| crystal | symmetry | system | theory | volumetric change [%] |
|---|---|---|---|---|
| ReSe4W | P-6m2, No. 187 | P = 1 GPa | PBE+D3(BJ) | -2.248 |
| NbOCl3 (niobium(V) oxychloride) | P42/mnm, No. 136 | P = 1.5 GPa | r2SCAN+D3(BJ) | -6.560 |
| Mg3Al2O6 | R3m | at 4 GPa | GGA-PBEsol | -2.332 |
| NbO5W | I4mm, No. 107 | P = 6 GPa | GGA-PBE | -4.338 |
| ordered PbSnSe1.5S0.5 | I4/mmm, No. 139 | P = 2 GPa | r²SCAN | -3.408 |
| CeO6SnSr2 | P4/mmm, No. 123 | P = 9 GPa | GGA-PBEsol | -5.587 |
| AlTaO4 (aluminium tantalate) | P-4m2, No. 115 | P = 8 GPa | GGA-PBE | -3.978 |
| TaTi | P3m1, No. 156 | P = 6 GPa | GGA-PBEsol | -3.474 |
| Sr2ZrTiO6 | P4/mmm | at 10 GPa | GGA-PBE | -5.388 |
| ordered Ba0.5Ca0.5ZrO3 | P4/mmm, No. 123 | P = 12 GPa | GGA-PBE | -6.612 |
| MgPbSSe | R3m, No. 160 | P = 4 GPa | GGA-PBE | -8.392 |
| Hf5Sc | P-62m, No. 189 | P = 2 GPa | GGA-PBE | -1.947 |
| O3ScY | P63/mmc, No. 194 | P = 6 GPa | GGA-PBE | -4.063 |
| Co2Fe2N | P4/mmm, No. 123 | P = 5 GPa | GGA-PBE | -2.294 |
| FeNaNb2O6 | P4/mmm, No. 123 | P = 5 GPa | GGA-PBE | -2.513 |
| SnGeN2 | I-42d | at 6 GPa | GGA-PBE | -5.734 |